Calculated properties

According to r2SCAN meta-GGA, SrAl2O(BO3)2 (R-3c) has a modulus of rigidity (G) of 34 GPa and a Young's modulus E of 92 GPa.